- clean (0001) facet of Ru, (cyclopentadienyl)tris(dimethylamido)hafnium adsorbed on a full inhibitor layer of (dimethylamino)trimethylsilane (bound by SiMe3(NMe2) → SiC5H14N* + ½ H2; 1.9 per nm²), 10 Pa gas pressure, 1.57 nm² cell: transition-state theory on r²SCAN+rVV10 (remark: not checked against measurements; with estimated vibrations) log10 of the equilibrium fractional coverage by the intact molecule, ignoring reactions (250 °C) -13.7
- hafnium monosilicide (space group Pnma, no. 62), Hf_Si–V_Si defect complex: RPBE + transition-state theory with r²SCAN vibrations (remark: the same calculation in r2SCAN missed its lab check on diffusion in compounds) log10 of the defect's own diffusion coefficient in cm²/s at 300 °C (along a) -28.7